| Compound | Symmetry | System | Method | Remark | Result |
|---|---|---|---|---|---|
| LiLaNI | R3m | - | PBEsol | - | lowest optical-branch frequency at the BZ center (negative for an imaginary mode) 54.78 cm^-1; average electronic part of the relative permittivity 6.096; Tr(κ_L)/3 at 300 K 2.797 W m-1 K-1; lattice thermal conductivity κ_⊥ (normal to c) at 300 K 3.659 W m-1 K-1; lattice thermal conductivity κ_L along c at 300 K 1.073 W m-1 K-1; directionally averaged lattice thermal conductivity at 300 K without isotope scattering 2.799 W m-1 K-1 |
| MgCdCu2 | Fm-3m | - | MACE-MPA-0 (machine-learned potential) | without LO-TO splitting | highest Γ-point phonon frequency 228 cm^-1 |
| Co3NiRu4 | Im-3m | cell parameters taken from Co3NiMn4 | HSE06 | - | net magnetization 2.0 μB per atom |
| CsRbBr2F2 | I4mm | - | PBEsol | - | static k value 9 |